First-principles data

crystal & functional & remark & energy barrier measured from the isolated adsorbed reactants [eV] \\
\hline
the reaction NH3* + O* → NH2* + OH* on Ru(10-15) & r2SCAN+rVV10//rev-vdW-DF2 & the same calculation in rev-vdW-DF2 missed its lab check & 1.07 \\
reaction MoCl$_{4}$* + Al* → MoCl$_{3}$* + AlCl* on the Mo(111) surface & r2SCAN+rVV10//rev-vdW-DF2 & the same calculation in rev-vdW-DF2 missed its lab check; only an estimate, as no saddle converged & 0.76 \\